Simulation summary

| formula | space group | system | method | remark | E_a for diffusion at constant c_v [eV] |
|---|---|---|---|---|---|
| W₂C | P3̄1m | vacancy-mediated migration of niobium, W-site substitutional–vacancy pair, vacancy also on the W site | r2SCAN | this method missed its lab check | 3.02 |
| IrSi | Pnma | Os migration by the vacancy mechanism, on Ir's site, paired with a vacancy of Ir, axes b < a < c | r2SCAN | this method missed its lab check; an upper bound | 3.01 |
| Ni2Al3 | P-3m1 | Y migration by the vacancy mechanism, on Al's site, paired with a vacancy of Al | optB86b-vdW on r2SCAN geometries | the same calculation in r2SCAN missed its lab check | 0.38 |
| NiAl | Pm3̄m | vacancy-mediated migration of rhenium, Ni-site substitutional–vacancy pair, vacancy also on the Ni site | PBEsol on r2SCAN geometries | the same calculation in r2SCAN missed its lab check | 3.43 |
| Ni₃Si | Pm3̄m | vacancy-mediated migration of magnesium, Ni-site substitutional–vacancy pair, vacancy also on the Ni site | optB86b-vdW on r2SCAN geometries | the same calculation in r2SCAN missed its lab check; an upper bound | 0.86 |
| Nb₄N₃ | I4/mmm | vacancy-mediated migration of osmium, Nb-site substitutional–vacancy pair, vacancy also on the Nb site | RPBE on r2SCAN geometries | the same calculation in r2SCAN missed its lab check | 2.90 |
| ScAl | Pm-3m | Os migration by the vacancy mechanism, on Al's site, paired with a vacancy of Al | PBEsol on r2SCAN geometries | the same calculation in r2SCAN missed its lab check | 2.71 |
| TiN | Fm3̄m | vacancy-mediated migration of osmium, Ti-site substitutional–vacancy pair, vacancy also on the Ti site | PBEsol on r2SCAN geometries | the same calculation in r2SCAN missed its lab check | 3.43 |